Formula	Space group	System	Theory	Remark	Electronic density of states near the Fermi level (within about 0.2 eV) [states/eV per atom]
LaYBi	#129	-	HSE06 hybrid DFT	-	0.648
Y4CuIn(001) surface	#11	8.4 Å thick film	HISS	-	0.509
WGe2	I4/mmm	(101) surface, 9.2 Å film	DFT (PBEsol)	-	0.427
SrInP	P4/nmm	(110) surface, 9.1 Å film	TASK	doubtful	0.207